Calculated properties

GaAgMg₂SeS₃ (Cm) by PBEsol => onset of strong absorption (10 per μm) 2.916 eV, reflectance at 589 nm 22.16 %, refractive index at 589 nm 2.772, extinction coefficient at 589 nm 0.134, refractive index at 193 nm 2.489, extinction coefficient at 193 nm 1.792
BiLaO₂IBr (Imm2) by GW (G₀W₀@r2SCAN) (remark: doubtful: the result may have an error that comes from the set-up or the analysis) => onset of strong absorption (10 per μm) 4.088 eV
TiSe₂O₆ (P2₁/c) by r2SCAN => onset of strong absorption (10 per μm) 3.260 eV, reflectance at 589 nm 15.25 %, refractive index at 589 nm 2.281, extinction coefficient at 589 nm 0.000, refractive index at 193 nm 1.950, extinction coefficient at 193 nm 1.175
RbMgBO3 (P213) by SCAN => onset of strong absorption (10 per μm) 6.742 eV, reflectance at 589 nm 5.488 %, refractive index at 589 nm 1.612, extinction coefficient at 589 nm 0.000, refractive index at 193 nm 1.881, extinction coefficient at 193 nm 0.108
GaInTe₃ (Cmc2₁) by rev-vdW-DF2 => onset of strong absorption (10 per μm) 1.359 eV, reflectance at 589 nm 45.04 %, refractive index at 589 nm 4.259, extinction coefficient at 589 nm 1.827, refractive index at 193 nm 1.044
Ca2Pb4Te3Se3 (Pmmm) by HSE06 => onset of strong absorption (10 per μm) 2.220 eV, reflectance at 589 nm 38.99 %, refractive index at 589 nm 4.303, extinction coefficient at 589 nm 0.305, refractive index at 193 nm 1.241, extinction coefficient at 193 nm 2.039
ScTaO4 (Pnc2) by BEEF-vdW => onset of strong absorption (10 per μm) 4.240 eV, reflectance at 589 nm 16.72 %, refractive index at 589 nm 2.384, extinction coefficient at 589 nm 0.000, refractive index at 193 nm 1.909, extinction coefficient at 193 nm 1.677
ordered Ga₀.₄Al₀.₆P (Cm) by PBEsol => onset of strong absorption (10 per μm) 2.964 eV, reflectance at 589 nm 31.50 %, refractive index at 589 nm 3.558, extinction coefficient at 589 nm 0.008, refractive index at 193 nm 1.202, extinction coefficient at 193 nm 2.770
AgSrBaSb (F4̄3m) by HSE06 => onset of strong absorption (10 per μm) 0.826 eV, reflectance at 589 nm 35.46 %, refractive index at 589 nm 2.773, extinction coefficient at 589 nm 1.718, refractive index at 193 nm 0.792, extinction coefficient at 193 nm 1.528
SnLu₂GeO₇ (Imma) by HSE06 => onset of strong absorption (10 per μm) 6.207 eV, reflectance at 589 nm 10.49 %, refractive index at 589 nm 1.958, extinction coefficient at 589 nm 0.000, refractive index at 193 nm 2.410, extinction coefficient at 193 nm 0.205
Si₂PN (P2/m) by r2SCAN => onset of strong absorption (10 per μm) 2.086 eV, reflectance at 589 nm 31.66 %, refractive index at 589 nm 3.500, extinction coefficient at 589 nm 0.487, refractive index at 193 nm 2.346, extinction coefficient at 193 nm 1.914
TiLi₂Cs₂Se₄ (C222) by HSE06 => onset of strong absorption (10 per μm) 3.536 eV, reflectance at 589 nm 13.75 %, refractive index at 589 nm 2.179, extinction coefficient at 589 nm 0.000, refractive index at 193 nm 2.264, extinction coefficient at 193 nm 1.346